DFT results

With r2SCAN+rVV10, we obtain for Al4PbSi (R3m) (remark: doubtful: it includes the strain energy of another functional's geometry) an energy of formation of 0.3 eV/atom.

Calculations on tetragonal SrRuO₃ (I4/mcm) with DFT (r2SCAN) (remark: doubtful: it includes the strain energy of another functional's geometry) yield an energy of formation of -2.1 eV/atom.

Calculations on monoclinic GaSb₃Se₂Te₄ (Pm) with DFT (PBE) (remark: doubtful: it includes the strain energy of another functional's geometry) yield an energy of formation of -0.1 eV/atom.

With DFT (LDA), we obtain for monoclinic Na₂ZnS₂ (P2₁/c) an energy of formation of -1.1 eV/atom.

Calculations on cubic AgAl₅S₈ (F4̄3m) with RPBE yield an energy of formation of -1.0 eV/atom.

With DFT (PBEsol), we obtain for rhombohedral Zr₅Al₂C₃ (R3̄m) an energy of formation of -0.8 eV/atom.

Measurements on SnO2 (P42/mnm) find a formation enthalpy of -579 kJ/mol (298 K). With DFT (PBE), we obtain for cubic fluorite SnO₂ an energy of formation of -1.4 eV/atom.

Calculations on trigonal Cd₂Zn₂Se₂TeS (P3) with PBE+D3(BJ) (remark: doubtful: it includes the strain energy of another functional's geometry) yield an energy of formation of -0.6 eV/atom.